Simulation summary

crystal  symmetry  system  theory  remark  result
ZnPtSb  F-43m  -  PBEsol  -  lowest optical phonon at the zone centre (negative if imaginary) 133.3 cm⁻¹; electron-phonon coupling constant λ 0.460; electrons' mean free path at 300 K 10.10 nm
PdSn2  Fm-3m  +3% uniaxial strain along [001]  HSE06  doubtful: the k-mesh, or the interpolation on it, may be too coarse  lowest optical phonon at the zone centre (negative if imaginary) 114.8 cm⁻¹
MgAg2SnSe4  P-42m  [001] axis strained uniaxially by +1.5%  r²SCAN  -  lowest optical phonon at the zone centre (negative if imaginary) 15.41 cm⁻¹
Sc2RhPd  Fm-3m  -  HSE06  -  lowest optical phonon at the zone centre (negative if imaginary) 110.9 cm⁻¹
4H-Ge  P63/mmc  +3.6% biaxial strain in the (11-20) plane, other dimensions held  PET-MAD-S 1.6 (machine-learned potential)  -  lowest optical phonon at the zone centre (negative if imaginary) 49.38 cm⁻¹
W3Fe5  P4/mmm  at 3 GPa  PBEsol  -  lowest optical phonon at the zone centre (negative if imaginary) 83.28 cm⁻¹
RbK2InCl4  P2/m  +1.5% biaxial strain in the (001) plane, other dimensions held  PBEsol  -  lowest optical phonon at the zone centre (negative if imaginary) 25.75 cm⁻¹; mean electronic relative permittivity 2.873; long-wavelength refractive index (mean over directions) 1.695
Ir7Sn  Fm-3m  -  PET-MAD-S 1.6 (machine-learned potential)  -  lowest optical phonon at the zone centre (negative if imaginary) 80.17 cm⁻¹